Simulation summary

crystal	space group	case	experiment	theory	remark	specific surface energy [J/m^2]
MoRu	P-6m2	(11-20) facet, 9.6 Å film	-	PET-OMat-S (machine-learned potential)	-	2.6
L12 PdAu3	Pm-3m	(111) facet, 9.3 Å film	-	DFT-LDA	doubtful: it includes the strain energy of another functional's geometry	1.3
GaBAl2As2Sb2	Cm	(010) facet, 10.0 Å film	-	DFT (r2SCAN)	doubtful: it includes the strain energy of another functional's geometry	0.6
SrMg2N2	P-3m1	(11-20) facet, 3.6 Å film	-	PBE+D3(BJ)	doubtful: it includes the strain energy of another functional's geometry	1.7
alpha-sodium disulfide	-	(10-10) facet, 17.7 Å film	-	PET-OMAD-S+D3(BJ) (machine-learned potential)	-	0.7
FeSi-type ruthenium monosilicide	P213	(001) facet, 4.7 Å film	-	DFT (r2SCAN)	-	2.1
zinc-blende magnesium telluride	-	(110) facet, 6.9 Å film	-	DFT (r2SCAN)	-	0.4
TiVO4	Cmmm	(010) facet, 13.2 Å film	-	vdW-DF2	doubtful: it includes the strain energy of another functional's geometry	0.4
Ta6Mo	C2/m	(001) surface, 7.2 Å film	-	DFT (PBE)	doubtful: it includes the strain energy of another functional's geometry	2.9
SiO2 (silica)	I41/amd	(100) facet, 3.5 Å film	SiO2 (phase not stated): mean surface energy = 0.307 J/m² (silica)	PBE+D3	doubtful: it includes the strain energy of another functional's geometry	1.1
MgZnO2	R3m	(11-20) surface, 6.5 Å film	-	DFT (r2SCAN)	doubtful: it includes the strain energy of another functional's geometry	1.3
B4 zinc oxide	-	(10-10) facet, 11.4 Å film	-	PBE+D3	doubtful: it includes the strain energy of another functional's geometry	1.1
CuAl7	Pmmm	(110) facet, 9.1 Å film	-	MACE-MPA-0 (machine-learned potential)	-	0.7
gamma-CuTi-type TiAg	-	(100) facet, 7.3 Å film	-	EAM (force field)	-	1.3
VAg3	Pm-3m	(111) facet, 4.8 Å film	-	DFT-LDA	doubtful: it includes the strain energy of another functional's geometry	1.5
HfWTe8	P422	(100) facet, 6.5 Å film	-	PW91	doubtful: it includes the strain energy of another functional's geometry	0.1